DFT results

## InB<sub>4</sub>P<sub>5</sub> in Imm2, No. 44
GGA-PBEsol results
calculated bandgap: 0.00 eV

## Ge<sub>5</sub>C<sub>3</sub> in Cm, No. 8, biaxial ε<sub>∥</sub> = -1%, (001) plane
GGA-PBEsol results
calculated bandgap: 0.00 eV